Computed values

V_Se^{0} (site 7 of 8) in trigonal Nb2WMoSe8 (P3m1, no. 156) (36-atom cell, from the pure elements) was studied in PET-OMat-S (machine-learned potential) (remark: doubtful: it includes the strain energy of another functional's geometry), where its E_f equals 2.62 eV.
V_V^{0} (site 4 of 4) in cubic V15Ru (Pm-3m, no. 221) (32-atom cell, Ru-rich) was studied in vdW-DF-cx (remark: doubtful: it includes the strain energy of another functional's geometry), where its E_f equals 2.84 eV.
Within LDA, a neutral C vacancy in HgC4N2H4Br2 (C2/m) (26-atom cell, from the pure elements) (remark: doubtful: it includes the strain energy of another functional's geometry) is found to have an E_f of 3.26 eV.
A neutral Ir-on-Ga antisite (10-fold site) in ScIr2Ga4 (R-3m) (49-atom cell, from the pure elements) was studied in SevenNet-l3i5 (machine-learned potential), where its E_f equals 0.90 eV.
A neutral Cr vacancy in TiTaCr4 (F-43m) (24-atom cell, from the pure elements) was studied in optPBE-vdW (remark: doubtful: it includes the strain energy of another functional's geometry), where its E_f equals 2.85 eV.
Within r²SCAN, V_Zn^{0} (site 1 of 2) in tetragonal Zr5TiZn4 (P4/mmm, no. 123) (40-atom cell, from the pure elements) is found to have an E_f of 1.83 eV.
Within r²SCAN, Ge_Sn^{0} (site 1 of 2) in rhombohedral SnGe3 (R3m, no. 160) (32-atom cell, Ge-rich) is found to have an E_f of 0.14 eV.
V_Ti^{0} (14-fold site) in orthorhombic Ti3Ru4Al (Pmmm, no. 47) (32-atom cell, from the pure elements) was studied in PET-OMat-S (machine-learned potential), where its E_f equals 4.42 eV.